First-principles data

otherwise H-terminated GaN(0001) under +3.0% in-plane strain, reaction NH3(g) + CH3* → NH2* + CH4(g) (exchange with a surface group; the molecule's H atom bonds to the surface group's C atom, and the rest of the molecule stays on the surface) at a surface Ga atom, H-covered to 0.75 monolayer, next to an H-covered Ga, 1.11 nm² periodic surface cell
functional: transition-state theory on rev-vdW-DF2//r2SCAN+rVV10
remark: not checked against measurements
base-10 logarithm of the per-site rate (s⁻¹, per free site) of barrier crossing from the gas at 1 Torr and 700 °C: 3.4
base-10 logarithm of the per-site rate (s⁻¹, per free site) of barrier crossing from the gas at 1 Torr and 900 °C: 3.2
base-10 logarithm of the per-site rate (s⁻¹, per free site) of barrier crossing from the gas at 1 Torr and 1100 °C: 3.1
log10 of the surface reaction rate constant in s⁻¹, starting from the adsorbed state, at 700 °C: 6.2
log10 of the surface reaction rate constant in s⁻¹, starting from the adsorbed state, at 900 °C: 7.3
log10 of the surface reaction rate constant in s⁻¹, starting from the adsorbed state, at 1100 °C: 8.2

adsorbed Ti atom on an isolated WSe₂ monolayer (2H polytype) with both in-plane lattice constants expanded by 2%
functional: HSE06
remark: such values missed their lab check
(+/0) charge transition level above the VBM: 0.52 eV
(+/0) charge transition level below the CBM: 1.27 eV
(+1/0) charge transition level relative to the vacuum level: -5.04 eV